Compound, Symmetry, Case, Theory, Remark, Result
LiTaO3, P-1, "N-on-O substitution (NO) (site 2 of 3), sublattice concentration 1/18", r²SCAN0, -, theoretical E_LUMO − E_HOMO 3.661 eV; total spin magnetic moment of the cell 1 μB; largest atomic spin magnetic moment 0.691 μB
SnGe7SeTe7, P1, "In-on-Ge substitution (InGe) (site 4 of 7), sublattice concentration 1/14", r2SCAN meta-GGA, -, theoretical E_LUMO − E_HOMO 0.000 eV
CdHg3SeTe3, R3m, -, r²SCAN+D4, -, theoretical E_LUMO − E_HOMO 0.000 eV
BaCu2O2, I41/amd, "Ti substituting for Ba, 25% Ti", HSE06 hybrid DFT, -, theoretical E_LUMO − E_HOMO 0.688 eV
Ca2Ga2O5, Ima2, "Cu substituting for Ga (6-fold site), 1 in 8", TM, -, theoretical E_LUMO − E_HOMO 0.901 eV
Na2NiO2, Immm, "Al-on-Ni substitution (AlNi), doped with 25% aluminum, biaxially strained by -0.5% in the ordered crystal's own (100) plane", HSE06 hybrid DFT, -, theoretical E_LUMO − E_HOMO 0.882 eV; total spin magnetic moment of the cell 1 μB; largest atomic spin magnetic moment 1.167 μB
ZnO, -, "Te-on-Zn substitution (TeZn), 12.5% Te doping", HSE06 hybrid DFT, -, theoretical E_LUMO − E_HOMO 1.704 eV
Sb2Se, P-3m1, -, HSE06+D3(BJ), -, theoretical E_LUMO − E_HOMO 0.000 eV
MnSbS2Cl, Pnma, "P-on-S substitution (PS) (5-fold site), sublattice concentration 1/16", DFT (PBEsol), not the ground state, theoretical E_LUMO − E_HOMO 0.000 eV
CrAsSe, Pca2_1, "neutral native As interstitial (As_i), 24-atom supercell", HSE06 hybrid DFT, "doubtful: the moment doesn't fit the electron count, so bands are partly filled on this k-mesh", theoretical E_LUMO − E_HOMO 0.000 eV; total spin magnetic moment of the cell 21.75 μB; largest atomic spin magnetic moment 3.253 μB
Ca3Mg2Cu2As4, P-3m1, "Bi-on-Ca substitution (BiCa) (9-fold site), sublattice concentration 1/9", r2SCAN meta-GGA, -, theoretical E_LUMO − E_HOMO 0.000 eV
In2SnS, I-42d, "Ge substituting for Sn, 1 in 8", r2SCAN meta-GGA, -, theoretical E_LUMO − E_HOMO 0.000 eV
wolframite-type InVO4, P2/c, "P substituting for O (2-fold site), 6.25% P", HISS, -, theoretical E_LUMO − E_HOMO 2.372 eV; total spin magnetic moment of the cell 1 μB; largest atomic spin magnetic moment 0.853 μB
RuAl2, I4/mmm, "As-on-Al substitution (AsAl), sublattice concentration 1/18", DFT (PBEsol), "doubtful: the moment doesn't fit the electron count, so bands are partly filled on this k-mesh", theoretical E_LUMO − E_HOMO 0.000 eV
In3Al2AsSb4, I-4m2, -, DFT (PBEsol), -, theoretical E_LUMO − E_HOMO 0.020 eV
SnGe2Te3, P3m1, "Sb-on-Te substitution (SbTe) (site 3 of 3), 16.7% Sb doping", r²SCAN+rVV10+SOC, -, theoretical E_LUMO − E_HOMO 0.000 eV
Ba3HfFe2O9, P-3m1, -, LDA+U, -, theoretical E_LUMO − E_HOMO 0.000 eV
La2PtN2, I4/mmm, "P-on-N substitution (PN), sublattice concentration 1/10", SOGGA, -, theoretical E_LUMO − E_HOMO 0.000 eV
Cs2LiMnH6, P-3m1, "O-on-H substitution (OH), 8.33% O doping", HSE06 hybrid DFT, -, theoretical E_LUMO − E_HOMO 2.022 eV; total spin magnetic moment of the cell 5 μB; largest atomic spin magnetic moment 2.301 μB
ZnIn2SnAs4, I-42m, "Ge-on-As substitution (GeAs), sublattice concentration 1/16", DFT-LDA, -, theoretical E_LUMO − E_HOMO 0.000 eV
Al4NP3, Amm2, "Pb-on-Al substitution (PbAl) (next to 4 P), sublattice concentration 1/24", SOGGA, -, theoretical E_LUMO − E_HOMO 0.000 eV
Hf2TiInN, P4/mmm, "neutral Ti-site vacancy (VTi), 30-atom supercell", HSE06 hybrid DFT, -, theoretical E_LUMO − E_HOMO 0.000 eV
monoclinic LaTaO4, -, "C-on-O substitution (CO) (site 3 of 4), 6.25% C doping", vdW-DF-cx, -, theoretical E_LUMO − E_HOMO 0.759 eV
PbSnSe2, P4/nmm, "Cl substituting for Se (next to 1 Pb and 5 Sn), 25% Cl", WC, -, theoretical E_LUMO − E_HOMO 0.000 eV